Calculated properties

According to r²SCAN, Cr₃KO₈ (C2/m) has a net moment of 0.00 μB per atom.
According to PBE, CsSnCl3 (P213) has a net moment of 0.00 μB per atom.
According to r²SCAN, BaMnNa₃O₅ (P1) has a net moment of 0.00 μB per atom.
At the r2SCAN0 level, anhydrite (CaSO4) (Cmcm) shows a net moment of 0.00 μB per atom.
According to r²SCAN, Fe₄Sb₁₂Tl skutterudite has a net moment of 0.00 μB per atom.
At the r2SCAN+rVV10 level, Ba₂ISb (Fd3̄m) shows a net moment of 0.00 μB per atom.
At the r2SCAN+rVV10 level, AuCsF₄ (I4/mcm) shows a net moment of 0.00 μB per atom.
According to rev-vdW-DF2, Cl₂OTh (P6₃/mmc) has a net moment of 0.00 μB per atom.
At the r²SCAN level, FeCo3 (P4/mmm) shows a net moment of 2.16 μB per atom.
According to r2SCAN+U, Mn₂O₆VW (P1) has a net moment of 0.70 μB per atom.
According to r²SCAN, CaBeSiO4 (P-1) has a net moment of 0.00 μB per atom.
According to HSE06, O₆OsScSr₂ (C2/m) has a net moment of 0.00 μB per atom.
At the r2SCAN+U level, Ba₃FeO₇Ru (I4mm) shows a net moment of 0.00 μB per atom.
According to PBE, orthorhombic perovskite NaO₃Sb has a net moment of 0.00 μB per atom.
At the r²SCAN level, melilite-type Na₂O₇V₂Zn shows a net moment of 0.00 μB per atom.
At the r2SCAN+U level, Fe₃Mn₄Nb₃O₂₀ (Cmmm) (remark: the magnetic order is undecided) shows a net moment of 0.10 μB per atom.
According to HSE06, langasite-type La₃O₁₄SbSi₂Zn₃ has a net moment of 0.00 μB per atom.
At the r2SCAN+U level, In₂Ni₅O₁₆Si₄ (C2/m) (remark: the magnetic order is undecided) shows a net moment of 0.37 μB per atom.
According to r²SCAN, O₆SrTa₂ (Pbam) has a net moment of 0.00 μB per atom.
At the r²SCAN level, kappa-AlCCo₃ shows a net moment of 0.57 μB per atom.
According to r2SCAN+rVV10, Ge₂O₄Sr₃Te₃ (R3m) has a net moment of 0.00 μB per atom.
At the r2SCAN+rVV10 level, Eu₂P₃Pd₆ (P6̄2m) (remark: the magnetic order is undecided) shows a net moment of 1.23 μB per atom.
According to r2SCAN+U, F₃Fe₂KO₃Sr (Pmma) has a net moment of 0.00 μB per atom.
According to r²SCAN, Ba₅LiNb₄O₁₅ (R3̄m) (remark: the magnetic order is undecided) has a net moment of 0.04 μB per atom.
According to r²SCAN, NbWReC (P4/nmm) has a net moment of 0.00 μB per atom.
At the r²SCAN level, BeZrN2 (I-42d) shows a net moment of 0.00 μB per atom.
According to r2SCAN+rVV10, bandylite (BClCuH₄O₄) (remark: the magnetic order is undecided) has a net moment of 0.00 μB per atom.
According to PBE, Ti₂Zr (P6₃/mmc) has a net moment of 0.36 μB per atom.
At the PBE level, Ag₂Na (Fd3̄m) shows a net moment of 0.00 μB per atom.
According to r2SCAN+U+rVV10, Br₂Cl₂TiV (P2/m) (remark: the magnetic order is undecided) has a net moment of 0.17 μB per atom.
According to r²SCAN, SrCdSb2 (Pnma) has a net moment of 0.00 μB per atom.
According to rev-vdW-DF2, ErLiS₂ (P6₃mc) (remark: 4f moments left out) has a net moment of 0.00 μB per atom.